DFT results

Al3As4In [P-43m, No. 215], barium atom occupying an indium lattice site, an ordered alloy
functional: DD-RSH-CAM
distance from the Ba atom to its nearest neighbour, As (charge -1): 2.96 Å
displacement of the Ba atom from the lattice site (charge -1): 0.47 Å